First-principles data

Q: What does r²SCAN with HSE06 band edges give for an O-for-As substitution in As7Ga8P (F-43m) (4a position with (x, y, z) = (0, 0, 0)) (remark: further charges may be stable)?
A: The E(+/0) - E_VBM is 0.82 eV and the E_CBM - E(+/0) is 0.67 eV.